DFT results

GaAl4As3P2 (R3m) by r2SCAN meta-GGA -> E_f -0.63 eV per atom
MoAlB4 (Immm) by DFT-LDA (remark: doubtful: it includes the strain energy of another functional's geometry) -> E_f -0.25 eV per atom